Simulation summary

We ran r²SCAN+rVV10 on PtAsBr (#131) and found that its interband ε$_2$ at 0.5 eV is 25, its interband ε$_2$ at 0.75 eV is 19, its interband ε$_2$ at 1 eV is 14, its interband ε$_2$ at 1.25 eV is 9.1, its interband ε$_2$ at 1.5 eV is 5.7 and its interband ε$_2$ at 2 eV is 5.2.
We ran r²SCAN on Hf$_4$ON (#109) and found that its interband ε$_2$ at 0.5 eV is 37, its interband ε$_2$ at 0.75 eV is 26, its interband ε$_2$ at 1 eV is 21, its interband ε$_2$ at 1.25 eV is 20, its interband ε$_2$ at 1.5 eV is 16 and its interband ε$_2$ at 2 eV is 12.
When the yttrium iridium silicide YIrSi (#129) is calculated with r²SCAN, the interband ε$_2$ at 0.5 eV is 28, the interband ε$_2$ at 0.75 eV is 30, the interband ε$_2$ at 1 eV is 27, the interband ε$_2$ at 1.25 eV is 21, the interband ε$_2$ at 1.5 eV is 19 and the interband ε$_2$ at 2 eV is 15.
When the lanthanum copper silicide LaCuSi (#109) is calculated with r²SCAN, the interband ε$_2$ at 3 eV is 11 and the interband ε$_2$ at 5 eV is 8.9.
We ran r²SCAN on La3Pd2Pt2Ge4 (Immm) and found that its interband ε$_2$ at 3 eV is 9.4 and its interband ε$_2$ at 5 eV is 8.6.
When LaPd4Au (Cmmm) is calculated with r²SCAN, the interband ε$_2$ at 0.5 eV is 20, the interband ε$_2$ at 0.75 eV is 22, the interband ε$_2$ at 1 eV is 29, the interband ε$_2$ at 1.25 eV is 30, the interband ε$_2$ at 1.5 eV is 31 and the interband ε$_2$ at 2 eV is 25.
When intermetallic Zr$_{12}$In$_3$Ga (#123) is calculated with r²SCAN, the interband ε$_2$ at 3 eV is 15 and the interband ε$_2$ at 5 eV is 5.3.
When intermetallic Sr$_2$AgZn$_7$ (#115) is calculated with r²SCAN, the interband ε$_2$ at 3 eV is 4.5 and the interband ε$_2$ at 5 eV is 4.1.
When Sc3Ru2RhSn3 (P-62m) is calculated with r²SCAN, the interband ε$_2$ at 3 eV is 16 and the interband ε$_2$ at 5 eV is 11.
When intermetallic Nb$_6$WIn (#200) is calculated with r²SCAN, the interband ε$_2$ at 0.5 eV is 131, the interband ε$_2$ at 0.75 eV is 82, the interband ε$_2$ at 1 eV is 78, the interband ε$_2$ at 1.25 eV is 56, the interband ε$_2$ at 1.5 eV is 42 and the interband ε$_2$ at 2 eV is 28.
When intermetallic CaTaIr$_2$ (#123) is calculated with r²SCAN, the interband ε$_2$ at 3 eV is 16 and the interband ε$_2$ at 5 eV is 13.
When Ni5Zn (P-62m) is calculated with r²SCAN, the interband ε$_2$ at 0.5 eV is 72, the interband ε$_2$ at 0.75 eV is 49, the interband ε$_2$ at 1 eV is 41, the interband ε$_2$ at 1.25 eV is 32, the interband ε$_2$ at 1.5 eV is 26 and the interband ε$_2$ at 2 eV is 17.
When the yttrium scandium antimonide Y$_3$ScSb$_2$ (#71) is calculated with r²SCAN+rVV10, the interband ε$_2$ at 0.5 eV is 24, the interband ε$_2$ at 0.75 eV is 18, the interband ε$_2$ at 1 eV is 19, the interband ε$_2$ at 1.25 eV is 14, the interband ε$_2$ at 1.5 eV is 13 and the interband ε$_2$ at 2 eV is 8.4.
When Sr2IrZn (R3m) is calculated with r²SCAN+rVV10, the interband ε$_2$ at 3 eV is 5.5 and the interband ε$_2$ at 5 eV is 2.0.
We ran r²SCAN on intermetallic SrPdPtGa$_5$ (#44) and found that its interband ε$_2$ at 0.5 eV is 39, its interband ε$_2$ at 0.75 eV is 45, its interband ε$_2$ at 1 eV is 39, its interband ε$_2$ at 1.25 eV is 37, its interband ε$_2$ at 1.5 eV is 36 and its interband ε$_2$ at 2 eV is 21.
We ran r²SCAN on the thorium nickel silicide ThNi$_2$Si$_2$ (#139) and found that its interband ε$_2$ at 3 eV is 9.4 and its interband ε$_2$ at 5 eV is 13.